| Crystal | Symmetry | Case | Method | Remark | Result | experiment |
|---|---|---|---|---|---|---|
| Pd₂NiB₃ | Cmcm, No. 63 | +3% strain along [010], no Poisson relaxation | PBE | - | N(E) within ~0.4 eV of E_F 0.325 states/eV per atom | - |
| Mn₃GaN (manganese gallium nitride) | Pm3̄m, No. 221 | ferromagnetic | LDA | - | N(E) within ~0.4 eV of E_F 0.792 states/eV per atom; spin polarization near the Fermi level -15.06 %; maximum local spin moment 1.101 μ_B | Mn3GaN (cubic, Pm-3m): ordered moment 2.34 μB (for Mn, 4.2 K) |
| LiNbSe₃ | C2, No. 5 | - | PBEsol | - | N(E) within ~0.4 eV of E_F 0.352 states/eV per atom; energy difference ΔE with respect to the C2/m ordered configuration 32.32 meV/atom | - |
| RuCuAl4 | P21/m | +3% uniaxial strain along [001] | r2SCAN | - | N(E) within ~0.4 eV of E_F 0.387 states/eV per atom | - |
| AuCoSn₂ | R3, No. 146 | - | LAK | - | N(E) within ~0.4 eV of E_F 0.496 states/eV per atom | - |
| Zr₃CN₂ | C2/m, No. 12 | C2/m ordered phase, 50% dissimilar pairs | rSCAN | - | N(E) within ~0.4 eV of E_F 0.266 states/eV per atom | - |
| LiFeNbO₄ | Imma, No. 74 | - | revPBE | - | N(E) within ~0.4 eV of E_F 0.379 states/eV per atom; spin polarization near the Fermi level -89.75 %; maximum local spin moment 3.708 μ_B | - |
| ZrVO4 | Pmc21 | spins ferromagnetic | PBEsol | - | N(E) within ~0.4 eV of E_F 0.230 states/eV per atom; spin polarization near the Fermi level 76.07 % | - |
| Cu2SnS3 | Cm | - | LDA | - | N(E) within ~0.4 eV of E_F 0.348 states/eV per atom | - |
| ordered Pt₂Ge₀.₂₅Si₀.₇₅ | Pm, No. 6 | constrained to the Ni₈GeSi₃ lattice | PW91 | - | N(E) within ~0.4 eV of E_F 0.273 states/eV per atom | - |
| VMo₃Te₂S₆ | Pm, No. 6 | uniaxial strain ε = +1.6% along [100] | rVV10 | - | N(E) within ~0.4 eV of E_F 0.436 states/eV per atom; strain-induced change in total energy 2.329 meV/atom; uniaxial stress σ (positive in tension) 2.240 GPa | - |
| Nb₂CN | C2/m, No. 12 | biaxially strained by -1.5% in the (001) plane | PBE | - | N(E) within ~0.4 eV of E_F 0.422 states/eV per atom; strain-induced change in total energy 9.446 meV/atom; average in-plane stress (tensile positive) -9.489 GPa | - |
| Ba₃Nb₂SnO₉ | Cmmm, No. 65 | constrained to the Ba₃Ti₂SnO₉ lattice | PBEsol | - | N(E) within ~0.4 eV of E_F 0.206 states/eV per atom | - |
| Pt₃Ga₇ | Im3̄m, No. 229 | - | PW91 | doubtful | N(E) within ~0.4 eV of E_F 0.278 states/eV per atom | - |
| CaCeCuO₄ | Aem2, No. 39 | - | LDA | - | N(E) within ~0.4 eV of E_F 0.358 states/eV per atom | - |
| CrMnPt₂Cd₂ | Pm, No. 6 | - | PBE | - | N(E) within ~0.4 eV of E_F 0.549 states/eV per atom; maximum local spin moment 3.968 μ_B | - |